Calculated properties

At the r²SCAN level, Na$_{2}$CdZn$_{3}$AlGaO$_{8}$ (space group P1) shows a static permittivity of 7.

At the PBEsol level, Y$_{2}$VPO$_{8}$ (space group I-4m2) shows a static permittivity of 10.

At the PBEsol level, hafnium germanate (space group C2/m) shows a static permittivity of 15.

At the PBEsol level, Rb$_{3}$NbSeTe$_{3}$ (space group R3m) (-2.4% biaxial strain in the (0001) plane) (remark: doubtful) shows a static permittivity of 9.

According to r²SCAN, Ba$_{2}$MgH$_{6}$ (space group Fm-3m) has a static permittivity of 15.

At the r²SCAN level, monoclinic K₂Li₄LaAcAs₄ (space group C2/m, no. 12) (biaxially strained by +1% in the (001) plane, cell otherwise fixed) shows a static permittivity of 19.

According to PBEsol, Cd$_{2}$InPN$_{4}$ (space group Pmn2$_{1}$) (on the lattice of Mg2InPN4) (remark: doubtful) has a static permittivity of 10.

At the r²SCAN level, MgCd$_{3}$S$_{4}$ (space group P3m1) (+3% uniaxial strain along [0001]) shows a static permittivity of 8.

Experiment gives unstrained BaWO4 (scheelite, I41/a) a static permittivity of 8.1 (ceramic, at microwave frequency). According to r²SCAN, scheelite-type BaWO4 (space group I41/a) (-1% biaxial strain in the (001) plane) has a static permittivity of 9.

According to r2SCAN+D3(BJ)-ATM, Li$_{6}$NO$_{5}$I (space group F-43m) has a static permittivity of 8.

Experiment gives Ba0.5Sr0.5Nb2O6 (alloy, P4bm) a static permittivity of 450 (single crystal, 298 K). According to PBEsol, BaSrNb4O12 (space group P2/m) has a static permittivity of 63.

Measurements on unstrained TiO2 (phase not stated) find a static permittivity of 100 (typical value). At the PBEsol level, titanium dioxide(B) (+1.5% uniaxial strain along [001], other dimensions held) shows a static permittivity of 33.